DFT results

Mn on Ga's site next to interstitial N in wurtzite GaN (P63mc) (charge -1, spin 2, about Cs symmetry, nucleus: Ga with 5 N at 1.93 to 2.03 Å, 3.16 Å from the atom with the most spin) was studied in DD-PBE0 on HSE06 geometries, where its quadrupole coupling eQVzz/h of ⁶⁹Ga equals 27.1 MHz and its net spin on the atom (in its Voronoi cell) equals 0.010 electrons.